DFT results

Calculations on C18H12N2Se2 [P-1] with rVV10 yield a softest optical mode frequency at q = 0 (negative if unstable) of 40.73 cm⁻¹.